Calculated properties

When gaseous Mo(CO)2(NH3) (name: amminedicarbonylmolybdenum) is calculated with binary-encounter-Bethe (BEB) theory on G0W0 levels//ωB97X-D3(BJ) (remark: not checked against measurements; a ground state's spin is unsure), the total electron-impact ionization cross section at 50 eV is 17.9 Å², the total electron-impact ionization cross section at 70 eV is 18.7 Å², the total electron-impact ionization cross section at 100 eV is 18.2 Å², the total electron-impact ionization cross section at 200 eV is 14.6 Å², the total electron-impact ionization cross section at 500 eV is 8.66 Å² and the total electron-impact ionization cross section at 1000 eV is 5.28 Å².
When the reaction CH3OH* → CH3* + OH* on Mo(321) precovered with 6.3 Br per nm² (1.11 nm² cell) is calculated with RPBE//rev-vdW-DF2 (remark: a structure isn't fully relaxed; the layer rearranges into a higher form than its reference, and a lower one may exist; a lower path, on which other bonds change too, may exist; any barrier to entering the layer is left out), the energy of the transition state relative to the gas-phase reactant is 0.96 eV.
We ran RPBE on substitutional Ta at the Ir site of the Σ5 (310)[001] symmetric tilt grain boundary in CsCl-type IrAl (area per solute atom of 0.85 nm²) (remark: not checked against measurements) and found that its Rice-Wang change in the work of separation per solute atom (negative if embrittling) (solute left where the cleavage finds it) is 1.08 eV.
When As-doped ZnO (P63mc, 1.39% of Zn sites substituted, 5.9×10²⁰ cm⁻³) (q = 0 dopants in a periodic supercell, undoped-host r2SCAN lattice parameters, site symmetry Cs, scalar-relativistic) is calculated with LAK on r²SCAN geometries (remark: the same calculation in HSE06 missed its lab check; another form is close in energy, and other methods may prefer it), the optical effective mass along c (undoped host with as many electrons in rigid bands) is 0.389 m_e and the optical effective mass perpendicular to c (undoped host with as many electrons in rigid bands) is 0.403 m_e.
When Al self-diffusion along the coincidence interface of Al(111) with N-terminated TiN(111) (13:12 surface unit cells, twist angle 16.1°, in-plane strain in TiN of -1.7% and -1.7%) is calculated with PBEsol (remark: the same calculation in r2SCAN missed its lab check; an idealized interface; the clean interface may be only metastable), the activation energy including any defect formation (along [-101]) is 0.86 eV, the activation energy including any defect formation (along [1-21]) is 0.86 eV and the activation energy in the easiest direction minus the bulk's is -0.53 eV.
We ran HSE06 on the Si_C defect near the SiO2/4H-SiC interface, polar-face model 3 (0.5 Å into the 4H-SiC from interface 2, the C face, (000-1), of 4H-SiC against SiO2, at a site bonded to 4 Si, Fermi level at the VBM of 4H-SiC, against Si and graphite) (remark: one site in one model; includes a wider rearrangement of the stack; not converged with the cell's size; not checked against measurements) and found that its formation energy (charge +1) is 2.57 eV and its formation energy (charge 0) is 3.20 eV.
We ran rev-vdW-DF2//r²SCAN+rVV10 on the reaction Ca* + 2 F* + HCOOH(g) → Ca vacancy + CaF(HCOO)(g) + HF(g) at a top Ca atom (originally bonded to 7 F) on CaF2 surface with (111) orientation (1.52 nm² supercell) (remark: r2SCAN+rVV10 missed its lab check on which materials etch) and found that its overall reaction energy per atom removed is 5.56 eV.
When an O vacancy with one H 3.0 Å away (charge 0; as H on metal; the missing O was bonded to 2 Ga and 2 Zn; the metals nearest to the vacant site are Ga at 1.9 Å, Zn at 2.1 Å, Ga at 2.1 Å, Zn at 3.2 Å and Ga at 3.2 Å) in amorphous Ga-Zn oxide (Ga:Zn = 2:1) is calculated with r2SCAN (remark: not checked against measurements; a learned potential made the glass; this form is never the stable one in HSE06), the standard deviation of the whole ESR pattern from In, Ga and H hyperfine splittings is 92.5 mT, the standard deviation of the whole ESR pattern from In, Ga and H hyperfine splittings (without the nucleus that adds most) is 3.9 mT and the participation ratio of the spin (as a share of a cell of about 170 atoms) is 0.034.
When the aqueous conversion of [Ge(C2O4)2(OH)(H2O)]⁻ (octahedral, singlet, ligand bound by 4 carboxyl O) to [Ge(C2O4)2(OH)]⁻ (trigonal bipyramidal, singlet, ligand bound by 4 carboxyl O) (balanced by liquid water; ligand, in any protonation state: oxalate) is calculated with PBE0-D3(BJ)/SMD//B3LYP-D4 with no outer waters (remark: not checked against measurements), the standard Gibbs energy change at 25 °C is 5.6 kJ/mol.
We ran r²SCAN-D4/SMD//B3LYP-D4 with no outer waters on the aqueous conversion of [CuF4(H2O)2]⁻ (octahedral, triplet) to [CuF4]⁻ (square planar, singlet) (balanced with H2O(l)) (remark: not checked against measurements) and found that its standard Gibbs energy change at 25 °C is 0.9 kJ/mol.
We ran RPBE//r²SCAN+rVV10 on the etch step (*C)2(*CH)CH + Br(g) → (*C)2(*CH)C• + HBr(g) (Br• taking H) on diamond(100)-(2×1), with one H on each dimer atom (1.01 nm² cell) (remark: not checked against measurements; the gas has taken charge in one state, which semilocal DFT tends to put too low; without the halogen atom's spin-orbit coupling) and found that its adsorption energy before reaction (negative if bound) is -0.52 eV.
When aqueous [Sb(H3SiO4)(OH)5]⁻ (octahedral, singlet, ligand bound by 1 O, protonated at O ×3; ligand, in any protonation state: silicate) is calculated with B3LYP-D4/C-PCM with no outer waters, the highest harmonic wavenumber is 3816 cm-1.